Crystal & Case & Functional & Remark & Result \\
\hline
OH-terminated α-cristobalite SiO$_{2}$(101) with 4.9 single Si-OH groups per nm² & band of the O-H stretch of OH bonded to Si (one mode per cell) at the reacting site before the step O-SiMe3* + SiCl4 → O-SiCl3* + SiMe3Cl (earlier: SiMe3(NMe2) binds at O-H and loses NMe2 as HNMe2), in-plane cell area of 1.6 nm² & rev-vdW-DF2 & - & mean length of the bonds involved in the stretch 0.974 Å \\
otherwise H-terminated Si(110) & band of the antisymmetric B-Cl stretch of Cl bonded to B (one mode per cell) at the reacting site after the step BCl3(g) → BCl2* + Cl* (at two bonded surface atoms (bare Si and bare Si)), in-plane cell area of 1.3 nm² & rev-vdW-DF2 & the product may have lower forms & mean length of the bonds involved in the stretch 1.754 Å \\
(0001)-oriented α-Al$_{2}$O$_{3}$ with a hydroxylated surface (15.3 bridging OH sites/nm²) & band of the O-H stretch of hydrogen-bonded OH bonded to two Al (the higher in wavenumber of 2 such; one mode per cell) at the reacting site before the step O-H* + O-Hf(OH)3* → (O)2Hf(OH)2* + H2O (earlier: HfCl4 binds at O-H and loses Cl as HCl, then H2O replaces the grafted group's Cl with OH, releasing HCl (three times)), in-plane cell area of 1.4 nm² & DFT (PBEsol) & - & mean length of the bonds involved in the stretch 0.984 Å \\
OH/NH-terminated β-Si$_{3}$N$_{4}$(0001) (6.0 OH nm⁻², 6.0 NH nm⁻²) & band of the N-H stretch of hydrogen-bonded NH bonded to two Si (one mode per cell) at the reacting site before the step O-H* + SiMe3(NMe2) → O-SiMe3* + HNMe2, in-plane cell area of 1.5 nm² & r2SCAN+rVV10 & - & mean length of the bonds involved in the stretch 1.021 Å; Cartesian force constant of the bonded pair projected onto the bond axis 38.5 eV/Å²; H···O hydrogen-bond length 2.20 Å \\